First-principles data

| Crystal | Space group | System | Theory | Remark | Result |
|---|---|---|---|---|---|
| thortveitite (Sc2Si2O7) | C2/m | Ge substituting for Sc, 1 in 6 | PBEsol+SOC | - | total magnetization of the cell 0.999 μB; max. atomic spin moment ms 0.337 μB; largest single-atom μ_orb (magnitude) 0.000 μB |
| InAl4P4As | R3m | neutral In vacancy, 40-atom cell | TASK | doubtful: the moment doesn't fit the electron count, so bands are partly filled on this k-mesh | total magnetization of the cell 1.214 μB; max. atomic spin moment ms 0.370 μB |